Simulation summary

formula & symmetry & functional & remark & energy to give off solid Mg [eV per Mg atom] \\
\hline
rhombohedral Mg$_4$Rh$_3$Ag & R-3m, no. 166 & r²SCAN & the crystal is unstable & 0.66 \\